Relaxed structures from a DFT study of interstitial In near the interface of amorphous Al2O3 on amorphous InGa3Zn2O8

They can include metastable forms and reference structures, such as a clean host or a free molecule. Learned potentials proposed many of the starting structures, and made any amorphous part.

A periodic cell (Al52Ga30In11O158Zn20, charge +2, net moment 1 μB), relaxed in HSE06:
271
Lattice="11 0 0 0 11 0 0 0 25.3497" pbc="T T T"
Ga 8.362 3.918 0.205
O 7.859 9.362 0.216
O 0.274 9.91 0.285
In 2.536 3.905 0.37
Zn 7.496 0.292 0.66
Zn 3.584 0.694 0.661
O 5.615 7.204 0.688
Ga 5.546 5.245 0.914
Ga 9.58 9.096 0.915
Ga 3.441 7.337 0.961
O 3.69 5.47 1.11
O 8.94 5.488 1.107
O 5.796 3.192 1.186
In 10.966 6.2 1.198
O 1.517 7.721 1.164
O 8.984 2.857 1.594
Zn 10.937 2.905 1.646
O 0.35 1.016 1.744
O 2.966 2.325 1.657
O 3.267 10.164 1.77
Zn 1.437 9.688 1.887
O 8.978 10.547 2.136
O 6.274 0.362 2.179
O 0.711 4.521 2.348
O 9.878 7.801 2.322
Ga 6.042 2.102 2.597
Zn 8.303 6.432 2.711
O 3.934 7.84 2.727
O 5.991 5.521 2.756
Ga 10.283 0.403 3.115
O 7.25 8.014 3.086
Zn 8.662 3.687 3.247
Ga 5.615 7.3 3.26
Ga 2.801 2.037 3.431
In 7.285 10.019 3.438
Ga 3.856 9.943 3.466
O 0.361 9.852 3.597
O 4.638 2.555 3.833
Zn 4.745 4.577 3.83
O 0.964 6.773 3.926
O 7.257 2.461 3.951
Ga 10.7 8.095 3.958
Ga 1.248 4.875 4.065
O 2.859 0.403 4.172
O 9.993 1.835 4.302
O 8.71 5.262 4.262
Zn 2.819 7.185 4.256
O 5.425 9.835 4.397
O 1.751 3.002 4.553
O 3.119 5.247 4.68
O 2.973 8.951 5.022
O 8.585 10.684 4.95
O 5.169 7.276 5.106
Zn 1.586 10.341 5.102
Ga 8.296 1.53 5.21
Ga 5.489 2.477 5.518
O 5.887 4.287 5.582
O 10.053 8.038 5.66
Zn 10.691 2.95 5.823
O 0.524 4.733 5.819
Ga 4.643 8.893 5.937
In 7.801 5.016 6.12
O 6.648 1.21 6.158
Zn 4.783 5.885 6.296
O 8.73 2.902 6.499
In 2.44 3.876 6.462
Zn 10.726 6.339 6.603
O 4.058 2.486 6.726
In 9.097 9.583 6.669
O 0.596 10.324 6.716
O 4.581 10.456 7.016
O 7.1 9.164 7.244
O 0.945 2.53 7.441
Ga 6.36 10.835 7.388
O 9.142 5.715 7.46
O 6.303 5.996 7.586
O 1.235 7.081 7.6
Zn 1.494 0.67 7.726
O 3.619 5.131 7.707
O 4.233 8.042 7.761
Ga 0.836 8.806 7.804
O 8.787 0.289 8.029
Ga 4.429 1.873 8.399
In 8.035 2.254 8.45
O 10.09 9.004 8.547
O 6.127 1.192 8.726
Zn 2.854 6.776 8.685
In 6.193 7.809 8.749
Ga 3.879 9.762 8.655
Ga 5.281 4.907 8.756
O 3.12 0.721 8.856
O 2.07 9.448 8.959
Ga 0.31 2.766 9.188
Zn 8.759 5.214 9.249
O 6.969 4.016 9.262
O 9.59 3.254 9.541
O 4.427 3.274 9.642
O 5.492 9.673 9.64
O 0.234 0.884 9.651
Ga 9.609 10.875 9.69
O 1.546 3.95 9.904
O 4.912 6.29 9.948
O 7.819 7.244 9.928
Ga 9.513 7.946 9.955
Zn 1.906 0.016 10.329
O 10.135 6.288 10.342
Zn 6.348 0.184 10.546
O 8.257 0.961 10.55
Ga 2.99 3.289 10.84
O 2.314 6.834 10.778
O 9.771 9.481 11.031
In 0.715 5.423 11.241
In 6.159 3.557 11.268
O 2.977 9.793 11.345
O 2.427 1.682 11.532
In 9.25 2.451 11.715
Ga 4.289 6.464 11.707
Zn 7.744 6.445 11.782
O 3.864 4.526 11.975
Ga 2.19 8.315 11.99
O 5.371 1.036 12.057
O 10.87 3.632 12.111
O 8.01 4.46 12.099
O 5.968 7.036 12.37
Zn 3.733 0.101 12.532
O 10.363 0.985 12.862
Ga 1.148 1.387 12.897
Ga 9.835 9.11 12.884
O 8.416 7.904 12.985
O 0.59 8.286 12.992
O 3.454 7.482 13.077
O 0.798 5.617 13.326
Ga 6.283 1.613 13.539
O 6.014 3.515 13.572
Ga 6.659 8.311 13.579
O 2.076 10.956 13.586
O 8.098 2.066 13.65
Zn 4.129 4.097 13.831
Al 7.862 4.045 13.87
Al 0.188 4.053 13.88
O 6.525 10.133 13.872
O 1.405 2.759 14.012
Al 0.749 7.048 14.307
O 9.711 9.995 14.487
O 9.541 4.043 14.584
Ga 9.486 0.895 14.654
O 7.48 5.569 14.777
Al 3.765 7.502 14.916
O 4.222 5.688 15.02
O 5.802 7.609 15.131
O 5.552 1.337 15.228
O 3.481 9.286 15.196
O 2.11 6.817 15.346
O 10.34 7.255 15.301
Al 2.122 10.435 15.259
O 3.327 3.422 15.529
Al 6.495 10.814 15.488
Al 5.886 5.794 15.659
Al 8.784 6.467 15.72
Al 1.51 2.509 15.82
O 0.848 4.286 15.804
O 10.583 1.921 15.862
Al 2.541 5.125 15.874
O 8.104 0.361 15.976
Al 9.999 8.959 15.988
O 0.729 9.623 16.05
O 2.343 0.973 16.067
O 8.314 8.182 16.123
Al 4.809 2.688 16.236
Al 9.852 3.562 16.393
O 5.871 4.105 16.456
O 5.798 9.735 16.629
Al 6.674 8.173 16.814
O 9.044 5.172 16.922
Al 4.139 9.299 16.886
O 8.162 2.863 16.959
O 4.099 7.572 17.041
O 6.747 6.338 17.196
Al 7.383 4.413 17.373
Al 8.037 1.216 17.54
O 2.639 5.258 17.614
O 2.917 10.198 17.624
O 4.374 1.946 17.717
O 1.622 2.58 17.77
Al 1.188 9.608 17.796
Al 2.749 1.026 17.942
O 10.274 9.113 18.099
O 10.411 3.476 18.194
Al 2.905 6.926 18.162
O 1.476 7.944 18.257
O 6.614 0.596 18.363
Al 1.288 4.319 18.398
O 9.474 0.84 18.482
Al 0.019 1.815 18.547
O 6.953 8.476 18.54
O 0.979 0.219 18.579
O 0.224 5.718 18.605
Al 9.569 5.045 18.974
Al 7.354 6.781 18.991
Al 10.841 7.419 18.984
O 7.604 4.763 19.095
O 9.098 6.838 19.099
Al 5.222 1.506 19.241
Al 9.579 10.275 19.336
O 4.736 9.335 19.535
Al 6.461 9.968 19.517
O 3.456 0.908 19.688
O 3.55 6.758 19.772
O 1.988 4.24 20.098
O 6.044 6.402 20.125
O 0.579 1.908 20.247
O 6.059 2.864 20.153
O 8.1 10.168 20.221
Al 1.099 0.158 20.473
Al 6.22 4.654 20.548
O 5.765 0.411 20.645
Al 4.97 7.818 20.556
O 2.176 9.723 20.584
O 9.886 4.686 20.692
O 0.273 7.474 20.698
Al 3.858 10.428 20.673
O 10.56 10.319 20.762
Al 3.045 5.483 20.855
Al 1.41 3.019 21.265
O 4.465 4.569 21.403
O 6.357 8.732 21.356
Al 6.677 1.757 21.493
Al 1.809 8.148 21.532
Al 0.15 5.806 21.563
O 3.705 8.223 21.84
O 1.91 6.263 21.945
Al 7.735 9.618 21.866
O 8.347 2.343 21.955
O 7.275 4.859 22.033
Al 8.949 4.184 22.133
O 1.097 0.414 22.265
O 2.779 2.43 22.265
O 0.534 3.994 22.4
O 3.987 10.911 22.484
Al 10.725 10.189 22.58
Al 4.233 3.348 22.656
O 9.193 9.063 22.704
O 7.207 0.13 22.822
O 5.711 2.402 22.848
O 9.888 6.013 22.798
Al 2.566 0.806 23.042
O 0.908 8.839 23.034
Al 6.657 5.772 23.422
O 5.101 6.429 23.386
Al 8.562 1.411 23.468
Al 9.343 7.477 23.53
Al 4.289 7.935 23.451
Al 5.467 10.834 23.489
O 10.039 0.488 23.871
O 9.325 3.716 23.923
O 7.659 7.13 23.983
O 5.508 9.148 24.047
Al 0.086 3.976 24.061
O 4.129 3.478 24.411
O 2.977 8.057 24.622
O 2.148 0.55 24.695
Al 5.771 2.578 24.763
O 6.7 4.6 24.812
Al 1.134 8.415 24.773
O 5.189 0.843 24.91
O 7.584 1.918 24.863
O 0.973 5.157 25.002
O 10.341 7.724 24.981
Al 6.658 8.197 25.017
O 0.573 2.608 25.068
Al 0.443 0.764 25.221

A periodic cell (Al52Ga30In11O158Zn20, charge +1), relaxed in HSE06:
271
Lattice="11 0 0 0 11 0 0 0 25.3497" pbc="T T T"
Ga 8.364 3.928 0.205
O 7.86 9.368 0.211
O 0.273 9.913 0.276
In 2.531 3.908 0.371
Zn 7.515 0.305 0.672
Zn 3.584 0.706 0.663
O 5.628 7.2 0.718
Ga 5.542 5.246 0.919
Ga 9.578 9.1 0.911
Ga 3.42 7.335 0.969
O 3.684 5.472 1.108
O 8.934 5.495 1.117
O 5.785 3.197 1.183
In 10.959 6.202 1.206
O 1.503 7.725 1.169
O 8.98 2.866 1.593
O 0.339 1.015 1.734
O 2.958 2.333 1.661
Zn 10.934 2.905 1.651
O 3.262 10.171 1.763
Zn 1.43 9.703 1.885
O 8.972 10.556 2.124
O 6.273 0.376 2.173
O 9.868 7.81 2.316
O 0.705 4.523 2.35
Ga 6.035 2.114 2.599
Zn 8.293 6.444 2.721
O 3.916 7.845 2.721
O 5.983 5.521 2.761
Ga 10.273 0.407 3.115
O 7.238 8.026 3.081
Zn 8.663 3.701 3.25
Ga 5.602 7.307 3.241
Ga 2.8 2.053 3.44
In 7.273 10.029 3.439
Ga 3.839 9.952 3.465
O 0.355 9.861 3.589
O 4.636 2.565 3.838
Zn 4.74 4.591 3.849
O 7.253 2.478 3.943
O 0.949 6.78 3.921
Ga 10.69 8.108 3.952
Ga 1.245 4.88 4.071
O 2.838 0.411 4.16
O 9.992 1.852 4.279
O 8.693 5.276 4.266
Zn 2.806 7.196 4.262
O 5.412 9.848 4.384
O 1.746 3.011 4.558
O 3.105 5.259 4.669
O 8.591 10.703 4.924
O 2.96 8.968 5.009
O 5.149 7.292 5.088
Zn 1.573 10.36 5.112
Ga 8.294 1.545 5.196
Ga 5.485 2.492 5.529
O 5.875 4.306 5.59
O 10.011 8.046 5.635
Zn 10.697 2.942 5.825
O 0.513 4.738 5.819
Ga 4.631 8.908 5.935
In 7.776 5.039 6.131
O 6.651 1.226 6.158
Zn 4.75 5.922 6.301
O 8.739 2.918 6.47
In 2.421 3.881 6.488
Zn 10.713 6.357 6.576
O 4.049 2.502 6.718
In 9.088 9.603 6.66
O 0.549 10.326 6.697
O 4.562 10.486 6.987
O 7.083 9.194 7.215
O 0.937 2.513 7.434
O 9.126 5.759 7.442
Ga 6.332 10.853 7.401
O 1.228 7.103 7.55
O 6.261 6.059 7.583
O 3.589 5.169 7.692
O 4.202 8.076 7.749
Zn 1.462 0.634 7.777
Ga 0.811 8.813 7.799
O 8.819 0.297 8.008
Ga 4.426 1.913 8.402
In 8.051 2.242 8.406
O 10.067 8.991 8.543
Ga 3.857 9.801 8.632
O 6.127 1.221 8.725
Zn 2.806 6.782 8.714
In 6.167 7.854 8.747
Ga 5.258 4.949 8.763
O 3.137 0.746 8.861
O 2.038 9.53 8.911
O 6.994 4.048 9.098
Ga 0.309 2.754 9.194
Zn 8.747 5.186 9.208
O 9.582 3.24 9.524
O 0.252 0.873 9.639
O 4.393 3.345 9.591
O 5.48 9.724 9.599
Ga 9.627 10.859 9.688
O 1.528 3.963 9.872
O 7.763 7.321 9.949
O 4.828 6.338 9.951
Ga 9.478 7.943 9.959
Zn 1.956 0.06 10.372
O 10.005 6.25 10.39
O 8.281 0.906 10.545
Zn 6.331 0.197 10.598
O 2.069 6.868 10.661
Ga 2.99 3.34 10.833
O 9.82 9.461 11.032
In 6.355 3.32 11.094
In 0.648 5.394 11.227
O 2.952 9.746 11.338
O 2.412 1.727 11.504
In 9.22 2.433 11.744
Ga 4.44 6.386 11.767
Zn 7.879 6.372 11.772
Ga 2.166 8.238 11.92
O 3.705 4.594 12.019
O 10.903 3.564 12.103
O 5.334 0.822 12.184
O 8.107 4.446 12.155
O 6.085 6.918 12.419
Zn 3.744 10.911 12.644
O 10.367 0.984 12.872
Ga 1.149 1.433 12.861
Ga 9.877 9.103 12.883
O 3.496 7.447 12.995
O 8.513 7.84 12.995
O 0.625 8.288 13.026
O 0.702 5.617 13.32
Ga 6.239 1.721 13.501
Ga 6.761 8.218 13.602
O 2.032 10.97 13.566
O 8.093 2.047 13.672
O 6.03 3.568 13.783
Zn 4.144 4.089 13.806
Al 0.172 4.035 13.875
Al 7.858 4.048 13.897
O 6.615 10.007 13.878
O 1.399 2.76 14.035
Al 0.73 7.033 14.314
O 9.735 9.988 14.488
Ga 9.491 0.893 14.648
O 9.55 4.012 14.618
O 7.514 5.575 14.827
Al 3.777 7.474 14.851
O 4.234 5.675 15.024
O 5.801 7.579 15.133
O 3.456 9.275 15.125
O 5.57 1.303 15.208
Al 2.082 10.431 15.221
O 2.13 6.794 15.296
O 10.361 7.249 15.363
Al 6.532 10.791 15.423
O 3.342 3.405 15.532
Al 5.897 5.765 15.671
Al 1.53 2.501 15.828
O 0.867 4.28 15.842
Al 8.799 6.466 15.765
O 10.594 1.899 15.896
Al 2.567 5.111 15.87
O 8.125 0.338 15.979
Al 9.999 8.962 15.991
O 2.343 0.946 16.064
O 8.312 8.185 16.124
O 0.732 9.617 16.063
Al 4.846 2.675 16.206
Al 9.869 3.548 16.405
O 5.863 4.11 16.531
O 5.797 9.748 16.597
Al 6.656 8.172 16.794
Al 4.134 9.307 16.792
O 8.173 2.858 16.976
O 9.061 5.161 16.96
O 4.108 7.593 17.031
O 6.761 6.344 17.212
Al 7.392 4.405 17.396
Al 8.06 1.204 17.524
O 2.654 5.272 17.614
O 2.953 10.178 17.629
O 4.396 1.928 17.693
O 1.645 2.567 17.775
Al 1.213 9.604 17.797
Al 2.775 1.013 17.927
O 10.284 9.109 18.113
O 10.432 3.467 18.206
Al 2.933 6.94 18.162
O 1.49 7.94 18.257
O 6.632 0.6 18.358
Al 1.296 4.32 18.375
O 9.478 0.824 18.5
Al 0.036 1.801 18.537
O 6.953 8.499 18.518
O 1.002 0.209 18.582
O 0.232 5.718 18.614
Al 9.575 5.048 18.97
Al 7.359 6.802 18.978
Al 10.851 7.421 18.978
O 7.615 4.764 19.114
O 9.104 6.847 19.099
Al 5.227 1.527 19.232
Al 9.569 10.254 19.348
Al 6.474 10.029 19.428
O 4.795 9.341 19.613
O 3.482 0.911 19.68
O 3.563 6.775 19.779
O 6.055 2.885 20.147
O 1.996 4.238 20.086
O 6.056 6.417 20.118
O 0.588 1.899 20.246
O 8.078 10.108 20.227
Al 1.098 0.152 20.475
Al 6.234 4.674 20.54
O 5.797 0.434 20.639
Al 5 7.824 20.611
O 2.191 9.729 20.59
O 9.887 4.69 20.693
O 0.278 7.486 20.695
Al 3.872 10.442 20.68
Al 3.045 5.489 20.841
O 10.554 10.322 20.769
Al 1.412 3.024 21.254
O 4.469 4.588 21.404
Al 6.672 1.785 21.489
Al 1.818 8.146 21.534
O 6.351 8.631 21.535
Al 0.148 5.815 21.552
O 1.905 6.255 21.936
O 3.693 8.207 21.866
Al 7.714 9.589 21.884
O 8.344 2.344 21.963
O 7.276 4.87 22.037
Al 8.951 4.196 22.138
O 1.103 0.406 22.269
O 2.784 2.433 22.256
O 0.534 3.99 22.398
O 4 10.918 22.486
Al 10.724 10.184 22.584
Al 4.231 3.364 22.653
O 9.195 9.065 22.711
O 7.204 0.116 22.84
O 5.714 2.427 22.845
O 9.888 6.025 22.789
Al 2.572 0.812 23.04
O 0.909 8.836 23.035
Al 6.656 5.778 23.43
O 5.093 6.42 23.434
Al 8.544 1.384 23.462
Al 9.338 7.479 23.534
Al 4.293 7.934 23.471
Al 5.469 10.822 23.508
O 10.037 0.489 23.868
O 9.326 3.747 23.927
O 7.663 7.124 24.009
Al 0.087 3.982 24.058
O 5.478 9.155 24.114
O 4.12 3.485 24.408
O 2.966 8.048 24.63
O 2.149 0.562 24.693
Al 5.77 2.59 24.759
O 6.698 4.596 24.814
Al 1.128 8.411 24.774
O 5.18 0.861 24.904
O 7.585 1.92 24.861
O 0.969 5.164 25.004
O 10.34 7.723 24.981
Al 6.656 8.196 25.037
O 0.569 2.614 25.067
Al 0.441 0.769 25.216

A periodic cell (Al52Ga30In11O158Zn20, charge +1), relaxed in HSE06:
271
Lattice="11 0 0 0 11 0 0 0 25.3497" pbc="T T T"
Ga 8.369 3.891 0.224
O 7.871 9.366 0.207
O 0.24 9.925 0.229
In 2.531 3.943 0.379
Zn 7.574 0.322 0.64
Zn 3.583 0.746 0.618
Ga 5.558 5.217 0.927
O 5.871 7.174 0.908
Ga 9.581 9.072 0.906
Ga 3.22 7.333 1.007
O 3.701 5.527 1.074
O 5.774 3.179 1.185
O 8.921 5.455 1.156
In 10.916 6.172 1.19
O 1.399 7.726 1.171
O 2.953 2.352 1.637
O 8.997 2.817 1.601
O 3.243 10.144 1.622
O 0.352 0.967 1.741
Zn 10.955 2.88 1.67
Zn 1.374 9.988 1.852
O 6.317 0.376 2.109
O 8.997 10.55 2.087
O 0.74 4.512 2.34
O 9.857 7.785 2.327
Ga 6.042 2.09 2.599
O 3.914 7.862 2.671
O 5.972 5.442 2.786
Zn 8.325 6.391 2.809
Ga 5.645 7.276 2.972
Ga 10.239 0.4 3.155
Zn 8.709 3.591 3.305
O 7.277 7.978 3.259
Ga 3.805 9.91 3.321
Ga 2.819 2.061 3.416
In 7.316 10.009 3.363
O 0.358 9.871 3.579
O 4.646 2.519 3.851
Zn 4.8 4.544 3.943
O 1.035 6.767 3.918
Ga 10.772 8.094 3.91
O 2.805 0.374 4.014
O 7.233 2.418 3.978
Ga 1.275 4.866 4.072
O 5.409 9.956 4.219
O 9.963 1.879 4.264
O 8.699 5.18 4.307
Zn 2.901 7.171 4.314
O 1.758 2.99 4.541
O 3.14 5.215 4.72
O 8.664 10.676 4.845
O 3.01 8.994 4.945
O 5.081 7.3 5.037
Zn 1.615 10.356 5.084
Ga 8.256 1.473 5.242
Ga 5.49 2.376 5.557
O 10.105 8.037 5.604
O 5.862 4.212 5.684
Ga 4.788 9.006 5.686
Zn 10.7 2.922 5.827
O 0.538 4.708 5.817
O 6.607 1.046 6.154
In 7.777 4.942 6.183
Zn 4.766 5.946 6.305
O 8.749 2.837 6.481
In 2.457 3.842 6.484
Zn 10.731 6.334 6.542
In 9.086 9.541 6.592
O 4.008 2.376 6.708
O 0.615 10.335 6.674
O 7.104 9.077 7.096
O 4.602 10.129 7.099
O 0.979 2.48 7.417
O 9.143 5.764 7.408
O 1.277 7.101 7.476
O 6.248 6.082 7.576
Ga 6.357 10.716 7.599
O 3.635 5.135 7.724
Zn 1.558 0.61 7.754
Ga 0.832 8.81 7.751
O 8.729 0.199 7.96
Ga 4.423 1.847 8.415
In 8.068 2.195 8.433
O 10.084 8.983 8.501
O 4.275 7.821 8.647
O 6.139 1.256 8.7
Ga 5.316 4.866 8.72
Zn 2.704 6.701 8.733
In 6.364 7.846 8.73
O 3.209 0.591 8.864
O 7.062 4 8.903
Ga 3.9 9.627 8.865
O 1.999 9.443 8.964
Ga 0.329 2.724 9.17
Zn 8.884 5.181 9.197
O 9.617 3.244 9.496
O 5.783 9.848 9.482
O 0.25 0.835 9.566
O 4.381 3.234 9.601
Ga 9.642 10.791 9.611
O 1.56 3.905 9.866
O 7.93 7.202 9.912
Ga 9.634 7.892 9.953
O 10.355 6.255 10.173
Zn 1.905 10.991 10.335
O 5.381 5.55 10.44
O 8.349 0.875 10.475
Zn 6.401 0.349 10.616
Ga 3.014 3.253 10.843
O 2.424 6.77 10.78
O 9.882 9.432 11.002
In 6.423 3.65 11.062
In 0.788 5.328 11.266
O 3.071 9.736 11.276
O 2.357 1.645 11.485
In 9.137 2.456 11.699
Ga 4.264 6.343 11.742
Zn 7.626 6.529 11.775
Ga 2.231 8.285 11.966
O 5.293 0.977 12.118
O 10.861 3.547 12.104
O 3.423 4.545 12.105
O 8.109 4.679 12.164
O 5.88 7.238 12.306
Zn 3.691 0.066 12.556
Ga 1.068 1.441 12.841
O 10.288 0.999 12.858
Ga 9.838 9.13 12.866
O 8.395 7.967 12.974
O 0.617 8.29 12.97
O 3.405 7.418 13.101
O 0.703 5.612 13.327
Ga 6.213 1.83 13.447
O 1.982 10.959 13.513
O 5.988 3.688 13.636
Ga 6.631 8.38 13.564
O 8.058 2.156 13.676
Zn 4.081 4.115 13.823
Al 0.134 4.038 13.864
Al 7.849 4.147 13.859
O 6.534 10.162 13.862
O 1.351 2.749 14.035
Al 0.73 7.051 14.284
O 9.717 10.024 14.474
Ga 9.445 0.938 14.635
O 9.524 4.088 14.62
O 7.474 5.63 14.829
Al 3.725 7.498 14.909
O 4.198 5.705 15.058
O 5.775 7.642 15.127
O 3.413 9.309 15.135
O 5.538 1.425 15.174
Al 2.043 10.456 15.182
O 10.33 7.289 15.292
O 2.07 6.815 15.352
Al 6.47 10.905 15.421
O 3.292 3.435 15.545
Al 5.866 5.823 15.671
Al 8.783 6.505 15.734
Al 1.489 2.513 15.826
O 10.551 1.934 15.889
O 0.827 4.288 15.857
Al 2.52 5.134 15.888
O 8.084 0.401 15.963
O 2.309 0.957 16.05
Al 9.983 8.988 15.958
O 8.309 8.22 16.129
O 0.71 9.642 16.053
Al 4.803 2.734 16.216
Al 9.856 3.601 16.4
O 5.845 4.151 16.509
O 5.766 9.815 16.58
Al 6.644 8.233 16.765
Al 4.105 9.355 16.784
O 8.159 2.911 16.983
O 9.041 5.217 16.956
O 4.07 7.636 17.019
O 6.723 6.396 17.211
Al 7.371 4.457 17.381
Al 8.049 1.257 17.515
O 2.629 5.295 17.629
O 4.363 1.96 17.689
O 2.94 10.208 17.659
O 1.617 2.582 17.773
Al 1.19 9.631 17.787
Al 2.743 1.036 17.924
O 10.268 9.138 18.118
O 10.413 3.5 18.208
Al 2.907 6.97 18.16
O 6.612 0.657 18.344
O 1.467 7.971 18.258
Al 1.264 4.343 18.379
O 9.451 0.85 18.502
Al 0.01 1.828 18.543
O 6.931 8.558 18.493
O 0.98 0.232 18.581
O 0.207 5.75 18.621
Al 9.546 5.088 18.967
Al 7.333 6.857 18.958
Al 10.829 7.458 18.98
O 7.586 4.809 19.104
O 9.078 6.889 19.108
Al 5.199 1.58 19.227
Al 9.542 10.274 19.346
Al 6.459 10.093 19.392
O 3.46 0.95 19.683
O 4.804 9.377 19.651
O 3.542 6.812 19.777
O 6.014 2.945 20.137
O 1.984 4.256 20.085
O 6.046 6.472 20.119
O 0.572 1.916 20.247
O 8.045 10.114 20.228
Al 1.086 0.165 20.469
Al 6.223 4.728 20.535
O 5.786 0.49 20.627
Al 4.986 7.86 20.641
O 2.196 9.745 20.604
O 9.865 4.711 20.683
O 0.264 7.512 20.696
Al 3.864 10.491 20.677
Al 3.024 5.52 20.834
O 10.536 10.343 20.761
Al 1.404 3.038 21.251
O 4.457 4.658 21.435
Al 6.641 1.848 21.474
Al 0.129 5.832 21.533
Al 1.807 8.156 21.542
O 6.311 8.634 21.63
O 8.318 2.37 21.949
O 1.876 6.262 21.933
O 3.679 8.167 21.908
Al 7.69 9.597 21.888
O 7.256 4.904 22.038
Al 8.941 4.237 22.143
O 2.784 2.452 22.249
O 1.096 0.419 22.261
O 0.511 3.99 22.392
O 4 10.918 22.487
Al 10.709 10.194 22.57
Al 4.215 3.405 22.66
O 9.182 9.075 22.696
O 5.707 2.486 22.838
O 9.87 6.034 22.769
O 7.186 0.114 22.853
Al 2.57 0.827 23.028
O 0.889 8.847 23.032
Al 8.517 1.39 23.431
Al 6.651 5.775 23.46
Al 9.325 7.49 23.511
Al 4.271 7.935 23.521
Al 5.464 10.792 23.522
O 5.1 6.44 23.628
O 10.015 0.507 23.836
O 9.312 3.775 23.927
O 7.666 7.122 24.002
Al 0.073 3.978 24.053
O 5.447 9.146 24.197
O 4.108 3.508 24.414
O 2.122 0.593 24.675
Al 5.77 2.607 24.748
O 2.919 8.047 24.652
O 7.59 1.937 24.845
O 6.703 4.57 24.821
Al 1.083 8.425 24.777
O 5.168 0.886 24.867
O 0.965 5.161 24.992
O 10.312 7.715 24.968
O 0.519 2.613 25.076
Al 6.676 8.176 25.056
Al 0.404 0.785 25.17
